Calculated properties

gaseous GeMe3, name: trimethylgermanium / ωB97X-D3(BJ) / E<sub>ZPE</sub> 2.973 eV
gaseous SiH2(PH3)⁺, doublet, cation of: dihydrido(phosphine)silicon / ωB97X-D3(BJ) / E<sub>ZPE</sub> 1.184 eV / minimum harmonic frequency ω<sub>min</sub> 151 1/cm / max. harmonic vib. freq. 2570 1/cm
gaseous GeF(NH2), name: amidofluorogermanium / ωB97X-D3(BJ) / E<sub>ZPE</sub> 0.751 eV / minimum harmonic frequency ω<sub>min</sub> 252 1/cm / max. harmonic vib. freq. 3706 1/cm
gaseous In(acac)3⁺, doublet, cation of: tris(acetylacetonato)indium / ωB97X-D3(BJ) / E<sub>ZPE</sub> 9.215 eV
gaseous Br2⁻, doublet, anion of: bromine / ωB97X-D3(BJ) / E<sub>ZPE</sub> 0.010 eV / vibrational wavenumber in the harmonic approximation 164 1/cm
gaseous MoOBr4⁺, doublet, rearranged, cation of: tetrabromooxomolybdenum / ωB97X-D3(BJ) / E<sub>ZPE</sub> 0.208 eV / minimum harmonic frequency ω<sub>min</sub> 31 1/cm / max. harmonic vib. freq. 1163 1/cm
gaseous Mo(EtCp)H2, name: (ethylcyclopentadienyl)dihydridomolybdenum / ωB97X-D3(BJ) / E<sub>ZPE</sub> 4.164 eV
gaseous BiF5⁻, doublet, anion of: bismuth pentafluoride / ωB97X-D3(BJ) / E<sub>ZPE</sub> 0.197 eV / minimum harmonic frequency ω<sub>min</sub> 56 1/cm / max. harmonic vib. freq. 505 1/cm
gaseous MoCl4(NH2)⁺, singlet, cation of: amidotetrachloromolybdenum / ωB97X-D3(BJ) / E<sub>ZPE</sub> 0.907 eV / minimum harmonic frequency ω<sub>min</sub> 60 1/cm / max. harmonic vib. freq. 3676 1/cm
gaseous MnF4⁺, triplet, cation of: manganese tetrafluoride / ωB97X-D3(BJ) / E<sub>ZPE</sub> 0.288 eV / minimum harmonic frequency ω<sub>min</sub> 205 1/cm / max. harmonic vib. freq. 910 1/cm
gaseous SiMe3(NHtBu)⁺, doublet, cation of: (tert-butylamino)trimethylsilane / ωB97X-D3(BJ) / E<sub>ZPE</sub> 6.821 eV
gaseous Ni(O2CH)⁻, triplet, anion of: (formato)nickel / ωB97X-D3(BJ) (remark: a ground state's spin is unsure) / E<sub>ZPE</sub> 0.625 eV / minimum harmonic frequency ω<sub>min</sub> 138 1/cm / max. harmonic vib. freq. 2892 1/cm
gaseous MoOClI⁻, doublet, anion of: chloroiodooxomolybdenum / ωB97X-D3(BJ) / E<sub>ZPE</sub> 0.125 eV
gaseous WCl5(NCO)⁻, doublet, anion of: pentachloro(isocyanato)tungsten / ωB97X-D3(BJ) / E<sub>ZPE</sub> 0.536 eV
gaseous CFI3⁻, doublet, anion of: fluorotriiodomethane / ωB97X-D3(BJ) / E<sub>ZPE</sub> 0.176 eV / minimum harmonic frequency ω<sub>min</sub> 19 1/cm / max. harmonic vib. freq. 1048 1/cm
gaseous TaCl3(OMe)⁺, singlet, cation of: trichloro(methoxo)tantalum / ωB97X-D3(BJ) / E<sub>ZPE</sub> 1.268 eV
gaseous P(NCO)3⁻, doublet, anion of: tris(isocyanato)phosphine / ωB97X-D3(BJ) / E<sub>ZPE</sub> 1.115 eV
gaseous TeS2⁺, doublet, rearranged, cation of: tellurium disulfide / ωB97X-D3(BJ) / E<sub>ZPE</sub> 0.076 eV
gaseous CoCl(OH), name: chloro(hydroxo)cobalt / ωB97X-D3(BJ) / E<sub>ZPE</sub> 0.363 eV
gaseous Cu(acac)(OH2)⁻, doublet, in loosely held pieces, anion of: (acetylacetonato)(aqua)copper / ωB97X-D3(BJ) / E<sub>ZPE</sub> 3.690 eV
gaseous LaF3, name: lanthanum trifluoride / ωB97X-D3(BJ) / E<sub>ZPE</sub> 0.115 eV
gaseous MgCpH⁺, doublet, cation of: (cyclopentadienyl)hydridomagnesium / ωB97X-D3(BJ) / E<sub>ZPE</sub> 2.335 eV
gaseous MoFCl, name: chlorofluoromolybdenum / ωB97X-D3(BJ) / E<sub>ZPE</sub> 0.072 eV
gaseous TaClBr4⁻, doublet, anion of: tetrabromochlorotantalum / ωB97X-D3(BJ) / E<sub>ZPE</sub> 0.117 eV / minimum harmonic frequency ω<sub>min</sub> 36 1/cm / max. harmonic vib. freq. 376 1/cm
gaseous TiMeF, name: fluoro(methyl)titanium / ωB97X-D3(BJ) / E<sub>ZPE</sub> 0.962 eV / minimum harmonic frequency ω<sub>min</sub> 95 1/cm / max. harmonic vib. freq. 3124 1/cm
gaseous Nb(OH)4⁻, singlet, anion of: tetrahydroxoniobium / ωB97X-D3(BJ) / E<sub>ZPE</sub> 1.386 eV
gaseous SiMe2(OSiMe3)⁺, singlet, cation of: dimethyl(trimethylsiloxo)silicon / ωB97X-D3(BJ) / E<sub>ZPE</sub> 5.184 eV
gaseous AlH(NMe2)2⁻, doublet, anion of: bis(dimethylamido)hydridoaluminium / ωB97X-D3(BJ) (remark: the ion is at best metastable) / E<sub>ZPE</sub> 4.589 eV
gaseous SiHClBr2, name: dibromochlorosilane / ωB97X-D3(BJ) / E<sub>ZPE</sub> 0.365 eV / minimum harmonic frequency ω<sub>min</sub> 116 1/cm / max. harmonic vib. freq. 2331 1/cm
gaseous Hdmamp, name: 1-dimethylamino-2-methyl-2-propanol / ωB97X-D3(BJ) / E<sub>ZPE</sub> 5.756 eV
gaseous ZrS, name: zirconium monosulfide / ωB97X-D3(BJ) (remark: a ground state's spin is unsure) / E<sub>ZPE</sub> 0.036 eV / vibrational wavenumber in the harmonic approximation 578 1/cm
gaseous Ir(EtCp)⁻, quartet, anion of: (ethylcyclopentadienyl)iridium / ωB97X-D3(BJ) / E<sub>ZPE</sub> 3.776 eV